{"compound": "NbTaMo4", "space_group": "P3m1", "method": "PBEsol", "lowest optical phonon at the zone centre (negative if imaginary) [cm⁻¹]": 163.9, "resistivity from phonons at 300 K (in the basal plane) [μΩ cm]": 4.519, "resistivity from phonons at 300 K (along c) [μΩ cm]": 5.435, "electron-phonon coupling constant λ": 0.251, "electrons' mean free path at 300 K [nm]": 17.72}
{"compound": "CdSnS2", "space_group": "P4/mmm", "method": "HSE06", "lowest optical phonon at the zone centre (negative if imaginary) [cm⁻¹]": -32.22}
{"compound": "rhombohedral InScO₃", "space_group": "No. 155", "method": "PET-MAD-S 1.6+D3(BJ) (machine-learned potential)", "lowest optical phonon at the zone centre (negative if imaginary) [cm⁻¹]": 170.4, "mean lattice thermal conductivity at 300 K [W/(m K)]": 11.86, "lattice thermal conductivity across the c axis at 300 K [W/(m K)]": 11.32, "lattice thermal conductivity along the c axis at 300 K [W/(m K)]": 12.92, "mean lattice thermal conductivity at 300 K with a single isotope of each element [W/(m K)]": 11.86}
{"compound": "monoclinic C₂HgN₂S₂", "space_group": "No. 12", "system": "pressure: 1 GPa", "method": "optPBE-vdW", "lowest optical phonon at the zone centre (negative if imaginary) [cm⁻¹]": 33.30}
{"compound": "trigonal palladium ditelluride", "space_group": "No. 164", "method": "vdW-DF2", "lowest optical phonon at the zone centre (negative if imaginary) [cm⁻¹]": 58.47}
{"compound": "tetragonal lead(IV) chloride", "space_group": "No. 121", "method": "r2SCAN+D3(BJ)", "lowest optical phonon at the zone centre (negative if imaginary) [cm⁻¹]": 60.27}
{"compound": "TaMnIrAl", "space_group": "F-43m", "system": "+0.75% uniaxial strain along [111]", "method": "PBEsol", "lowest optical phonon at the zone centre (negative if imaginary) [cm⁻¹]": 168.5}
{"compound": "monoclinic Cs₂GaScO₄", "space_group": "No. 10", "method": "PBEsol", "lowest optical phonon at the zone centre (negative if imaginary) [cm⁻¹]": 19.12, "mean electronic relative permittivity": 4.782, "long-wavelength refractive index (mean over directions)": 2.187}
{"compound": "rhombohedral ordered GaSe₀.₅S₀.₅", "space_group": "No. 160", "method": "rVV10", "lowest optical phonon at the zone centre (negative if imaginary) [cm⁻¹]": 21.16}
{"compound": "tetragonal HfZnGa₂", "space_group": "No. 123", "method": "MACE-MPA-0 (machine-learned potential)", "lowest optical phonon at the zone centre (negative if imaginary) [cm⁻¹]": 105.6}
{"compound": "cubic Nb₂TaMo", "space_group": "No. 225", "method": "PBEsol", "lowest optical phonon at the zone centre (negative if imaginary) [cm⁻¹]": 165.3, "electron-phonon coupling constant λ": 0.657, "electrons' mean free path at 300 K [nm]": 5.675}
{"compound": "orthorhombic MgScInAl", "space_group": "No. 47", "method": "HSE06", "lowest optical phonon at the zone centre (negative if imaginary) [cm⁻¹]": 141.5}